InLaMg2Si (I4mm) by DFT-r2SCAN → ΔEf -0.45 eV per atom
KLiPaTe3 (Cmcm) by r²SCAN+rVV10 → ΔEf -1.21 eV per atom
Cu4GeP3Sr2 (P-4m2) by DFT-r2SCAN → ΔEf -0.59 eV per atom
CuN4O10 (P21/m) by r²SCAN+U+rVV10 → ΔEf -0.36 eV per atom
Pr8CoGa3 (P63mc) by DFT-r2SCAN → ΔEf -0.36 eV per atom
Ga2InZn2 (P4/mbm) by DFT-r2SCAN → ΔEf 0.13 eV per atom
AgPd4Sc5 (P4/mmm) by DFT-r2SCAN → ΔEf -0.78 eV per atom
AlBiPb2S5 (Cmc21) by DFT-r2SCAN → ΔEf -0.77 eV per atom